First-principles data

With HSE06 ΔSCF on r2SCAN geometries, we obtain for the N_i defect in HfZrO4 in #7 (polar orthorhombic phase, Hf and Zr in alternate (001) planes, charge -3, on the O site with 2 Zr at 2.04 to 2.16 Å and 1 Hf at 2.13 Å, atom: Hf with 6 O at 2.04 to 2.37 Å and 1 N at 2.07 Å, 2.1 Å from the defect) (remark: such values missed their lab check, which had only other elements; metastable, as the same atoms form a lower defect; the frozen core may make Hf's shifts 10 to 20% too large) a Hf 4f core-level shift (CLS) referenced to the ideal bulk crystal of -0.70 eV.
With PBEsol ΔSCF on r2SCAN geometries, we obtain for the Sn_Hf–O_i center in monoclinic HfO2 in #14 (charge 0, on the O site with 3 Hf at 2.04 to 2.14 Å, atom: Hf with 8 O at 2.07 to 2.28 Å, 2.2 Å from the defect) (remark: such values missed their lab check, which had only other elements; the frozen core may make Hf's shifts 10 to 20% too large) a Hf 4f core-level shift (CLS) referenced to the ideal bulk crystal of 0.18 eV.
With PBEsol ΔSCF on HSE06 geometries, we obtain for a Hf atom (bonded to 5 O at 2.04 to 2.17 Å and 1 Si at 2.79 Å; 2.1 Å from the defect's centre; 1.2 Å into the monoclinic HfO2 from the interface) at an O vacancy (charge 0; 0.5 Å into the monoclinic HfO2 from the interface) in a stack of monoclinic HfO2(001) on amorphous SiO2 (remark: atoms' shifts narrowly missed their lab check; one small model of the interface; the frozen core made Hf's shifts 21% too large in test molecules) an EB(Hf 4f, with defect) − EB(Hf 4f, same atom without defect) of -0.35 eV, an initial-state Hf 4f binding energy shift relative to the same atom in the defect-free structure of -0.14 eV and a final-state contribution to the Hf 4f core-level shift relative to the same atom without the defect of -0.21 eV.
Calculations on a Hf atom (bonded to 5 O at 1.97 to 2.29 Å and 1 F at 2.10 Å; bonded to the added F; 3.0 Å into the monoclinic HfO2(010) from the electrode's outer plane) at interstitial F (2.6 Å into the monoclinic HfO2(010) from the electrode's outer plane) in a stack of m-phase HfO2(010) film between TiN(001) contacts with 3.7 added oxygen atoms per square nanometer with LAK ΔSCF on r2SCAN geometries (remark: atoms' shifts narrowly missed their lab check; one small model of the interface; includes a wider rearrangement of the stack; the shift's zero is unsure by a few tenths of an eV; the frozen core made Hf's shifts 21% too large in test molecules) yield a BE(Hf 4f) − mean BE(Hf 4f in defect-free monoclinic HfO2(010), 3–5.5 Å from the metal) of -0.03 eV.